DFT results

- La2Ir3Ni (R-3m): DFT-PBEsol DOS near EF (about ±0.4 eV) 0.693 states/eV per atom
- gurimite (Ba3V2O8): TASK calculated widest DOS gap near the Fermi level EF 4.729 eV, calculated HOMO-LUMO energy gap ΔEHL 4.729 eV [experiment: optical gap 4.0 eV (rhombohedral, fundamental absorption boundary, optical absorption)]